Calculated properties

Formula; Symmetry; System; Method; Theoretical band gap [eV]
TaW2Ti4Cu2; C2/m; in the unit cell of TaW2Ti4Mo2; DFT-PBEsol; 0.00